DFT results

At the Eliashberg theory (on r2SCAN's linear response, with PBEsol's spin-orbit correction) level, Hf2Nb5Tc in Pmm2 (spin-orbit: if heavy) shows a clean-limit coherence length of 31 nm, a relative spread of the superconducting gap over the Fermi surface (r2SCAN, with any SOC correction) of 51 % and a λ⟨ω²⟩ (r2SCAN, with any SOC correction) of 255 meV².
At the Eliashberg theory (on r2SCAN's linear response, with PBEsol's spin-orbit correction) level, TiTa3 in R3m (spin-orbit: if heavy) shows a clean-limit coherence length of 13 nm, a relative spread of the superconducting gap over the Fermi surface (r2SCAN, with any SOC correction) of 19 % and a λ⟨ω²⟩ (r2SCAN, with any SOC correction) of 268 meV².
At the Eliashberg theory (on r2SCAN's linear response, with PBEsol's spin-orbit correction) level, TaNb2Sn in No. 63 shows a clean-limit coherence length of 64 nm, a λ⟨ω²⟩ (r2SCAN, with any SOC correction) of 185 meV² and an α²F-weighted log-average phonon energy from r2SCAN, including any correction for SOC of 13.5 meV.
According to Eliashberg theory (on r2SCAN's linear response, with PBEsol's spin-orbit correction), Ti4TaN3 in No. 166 (spin-orbit: if heavy) has a clean-limit coherence length of 985 nm and a λ⟨ω²⟩ (r2SCAN, with any SOC correction) of 542 meV².